Computed values

With DD-PBE0 + transition-state theory with r2SCAN prefactors, we obtain for substitutional hydrogen on an oxygen site, H_O, in amorphous indium gallium zinc oxide (In:Ga:Zn = 3:2:1) (mean across sites) (remark: a learned potential made the glass; not checked against measurements; in r2SCAN it would probably ionise first at some sites; leaves out hops that are too fast for the theory, which lowers the mean) a log10 of the lowest-barrier hop's rate per second (charge +1, H moves among the metals, at 400 °C) of 1.3.
Calculations on SiH2Cl2 on the clean (11-20) surface of 4H-polytype SiC (coverage 0.93 per nm², reacted: split into SiH2Cl (on C and Si) and Cl (on Si), 1 Si-Cl bond opened) with rev-vdW-DF2//r2SCAN+rVV10 (remark: the same calculation in r2SCAN+rVV10 missed its lab check; other products may be lower) yield a reactive adsorption energy from the gas (negative if exothermic) of -3.11 eV.